Calculated properties

reactant complex of the gas-phase oxidative addition Ru(cymene) + HBr → RuH(cymene)Br, triplet; cymene: p-cymene / ωB97X-D3(BJ) / Br-H distance (bond that the reaction breaks): 1.43 Å / Br-H Mayer bond order (bond that the reaction breaks): 0.93 / Ru-Br distance (bond that the reaction forms): 2.54 Å / Ru-Br Mayer bond order (bond that the reaction forms): 0.44 / Ru-H distance (bond that the reaction forms): 3.30 Å / Ru-H Mayer bond order (bond that the reaction forms): 0.00
RhSi (Pnma), Co at an interstitial site / PBEsol on r2SCAN geometries (remark: not checked against measurements) / solution energy (against bulk Co): 1.63 eV
4H-SiC (P63mc) with O on 2.78% of the Si sites (1.3×10²¹ cm⁻³), periodic array of neutral dopants, site beside 4 C (hexagonal), at the undoped r2SCAN lattice, site symmetry m, no spin-orbit coupling / TASK on r2SCAN geometries (remark: not checked against measurements; another form is close in energy, and other methods may prefer it; other states lie between the host-like edges) / computed change in the band gap on doping (between the host-like band edges): 0.102 eV
a-Ga-Zn-O (cation ratio Ga:Zn = 5:1), O atom (of a hydroxyl; neighbours Ga at 1.89 Å (which has 4 O), Ga at 2.10 Å (6 O); H at 0.967 Å; 0.97 Å from the defect) at interstitial H (charge -1; as a hydroxyl; nearest metals Ga at 2.4 Å, Ga at 2.5 Å, Ga at 2.8 Å, Ga at 3.0 Å and Ga at 3.2 Å) / LAK on r2SCAN geometries (remark: such values missed their lab check; a learned potential made the glass; metals trap two of the electrons; includes a lasting rearrangement of the glass; the sign means little, as η is near 1) / quadrupole coupling C_Q of ¹⁷O: 7.17 MHz / field-gradient asymmetry η: 0.92
LaCl3(10-10), ligand transfer Cl* + Zn(C2H5)2 → C2H5* + ZnCl(C2H5), which hands C2H5 to a top La atom (originally bonded to 8 Cl), 1.96 nm² cell / transition-state theory on HSE06-D3(BJ)//r2SCAN+rVV10 (remark: r2SCAN+rVV10 missed its lab check on barriers; a lower path may exist; the products lie above the transition state) / log10 of the rate of crossing the barrier in s⁻¹ (from the gas at 1 Torr, per free site, 150 °C): -3.3 / log10 of the rate of crossing the barrier in s⁻¹ (from the gas at 1 Torr, per free site, 250 °C): -2.5 / log10 of the rate of crossing the barrier in s⁻¹ (from the gas at 1 Torr, per free site, 350 °C): -1.9 / log10 of the rate constant of crossing the barrier in s⁻¹ (from the adsorbed state, 150 °C): -1.2 / log10 of the rate constant of crossing the barrier in s⁻¹ (from the adsorbed state, 250 °C): 1.5 / log10 of the rate constant of crossing the barrier in s⁻¹ (from the adsorbed state, 350 °C): 3.4
Ba-doped polar orthorhombic Hf0.75Zr0.25O2 (Pca2₁) with Ba on 3.12% of cation sites and charge-compensating vacancies on 1.56% of O sites, stress-free, one quasi-random Hf23Zr8BaO63 cell, lowest unconstrained path found for polarization reversal in 32 formula units / r2SCAN+rVV10 / volume per cation site (at the transition state): 33.37 Å³ / computed band gap (at the transition state): 4.5 eV
N2H4 adsorbed on Ru(10-15) precovered with 1.8 (EtCp) per nm², 1.69 nm² cell / rev-vdW-DF2 (remark: this method missed its lab check on clean surfaces) / adsorption energy (negative if bound): -1.47 eV
5-layer WSe2 film with layer sequence AbA BcB CbC BaB AbA (anion sites in capitals, lettered from the bottom), sites lettered from the bottom, anions in capitals / optB86b-vdW (remark: not checked against measurements; sensitive to the choice of valence shells) / interlayer binding energy (per interface): 25.13 meV/Å²
elementary step SiH3Br* → SiH2Br* + H* on the Si-terminated (210) surface of HfSi (cell with b < c < a) / RPBE//rev-vdW-DF2 (remark: it probably has a faster way to split) / activation barrier from the adsorbed reactant: 0.31 eV / energy of the transition state relative to the gas-phase reactant: -0.51 eV
4H-SiC, Cl-for-C substitution complexed with a vacancy on the Si sublattice, on the hexagonal site of C and the quasi-cubic site of Si, net spin 2 μB at charge +1 and 1 μB at charge 0 / DD-r2SCAN (remark: the spin is unsure) / transition level above valence band (+1/0): 1.66 eV / transition level below conduction band (+1/0): 1.85 eV
a-In-Ga-O (cation ratio In:Ga = 1:1), O atom (neighbours Ga at 1.94 Å (which has 4 O), Ga at 1.97 Å (5 O), In at 2.04 Å (4 O)), defect-free, quenched sample 7, 1 eV broadening, energy scale calibrated to ZnO's measured peak / r2SCAN with a full core hole (remark: not checked against measurements; a learned potential made the glass) / peak cross-section of the O K-edge absorption (1st of 3 peaks): 0.94 Mb / peak cross-section of the O K-edge absorption (2nd of 3 peaks): 0.61 Mb / peak cross-section of the O K-edge absorption (3rd of 3 peaks): 0.84 Mb
a-In-Ga-O (cation ratio In:Ga = 2:1), O atom (of a hydroxyl; neighbours Ga at 2.04 Å (which has 6 O), In at 2.32 Å (5 O), In at 2.39 Å (6 O); H at 0.971 Å; 0.97 Å from the defect) at interstitial H (charge +1; as a hydroxyl; nearest metals Ga at 2.4 Å, In at 2.6 Å, Ga at 2.9 Å, In at 2.9 Å and In at 3.1 Å), 1 eV broadening, energy scale calibrated to ZnO's measured peak / LAK with a full core hole on r2SCAN geometries (remark: such values missed their lab check; a learned potential made the glass) / onset of the O K-edge absorption (where the cross-section reaches 0.25 Mb): 533.39 eV / centroid of the O K-edge absorption (over 528 to 548 eV): 539.26 eV / peak energy of the O K-edge absorption (1st of 3 peaks): 535.1 eV / peak energy of the O K-edge absorption (2nd of 3 peaks): 538.6 eV / peak energy of the O K-edge absorption (3rd of 3 peaks): 542.6 eV
amorphous In-Zn oxide (In:Zn = 1:5), Zn atom (bonded to 5 O; to 4 O without the defect; 2.17 Å from the defect) at interstitial H (charge -1; as a hydroxyl; nearest metals Zn at 2.2 Å, Zn at 2.3 Å, Zn at 2.4 Å, Zn at 2.4 Å and Zn at 2.5 Å) / LAK on r2SCAN geometries (remark: such values missed their lab check; a learned potential made the glass; metals trap two of the electrons, and in HSE06 such forms are almost never as stable as charge +1; includes a lasting rearrangement of the glass) / quadrupole coupling C_Q of ⁶⁷Zn: 15.2 MHz
Ga vacancy point defect near the junction of GaN(0001) and Al0.5Ga0.5N lattice-coherent with it in the plane, 4.1 Å into the Al0.5Ga0.5N from interface 1, the Ga face, (0001), of GaN against Al0.5Ga0.5N, at a site bonded to 4 N / HSE06 (remark: one site in one model; the defect moves or rebonds away from this site) / net spin moment (charge state +4): 1 μB / shortest distance across the vacancy, N-N (charge state +4): 1.26 Å / largest Hirshfeld spin of one atom, on N (charge state +4): 0.74 μB
ScN (Fm-3m), in tension along [111], other stresses relaxed / r2SCAN (remark: past the first instability in r2SCAN) / volume change (at 25% tensile strain): 22.3 % / volume change (at 27.5% tensile strain): 25.4 % / volume change (at 30% tensile strain): 28.4 % / volume change (at 32.5% tensile strain): 31.4 % / volume change (at 35% tensile strain): 34.2 % / volume change (at 37.5% tensile strain): 36.9 %
dissociation of adsorbed SiH2F2 into adsorbed SiHF2 and H on the Si/Ti-terminated Ti5Si3(0001) surface / rev-vdW-DF2 (remark: not checked against measurements; the program warned about an electronic state) / reaction energy (each species adsorbed separately): -0.86 eV